First-principles data

[PBE] Ba₅Si₃ (P4/ncc): density of states within about 0.4 eV of the Fermi level = 0.645 states/eV per atom
[vdW-DF-cx] niccolite (NiAs), (112̄0) surface plane, 3.6 Å slab: density of states within about 0.4 eV of the Fermi level = 0.550 states/eV per atom
[PBE] NiAl (R3̄m), Ni-site Au, +1.6% biaxial strain in the (0001) plane (cubic {111}), 1 in 16 substituted: density of states within about 0.4 eV of the Fermi level = 0.490 states/eV per atom
[r²SCAN+rVV10] WZrS₂Te₂ (P6̄m2): density of states within about 0.4 eV of the Fermi level = 0.501 states/eV per atom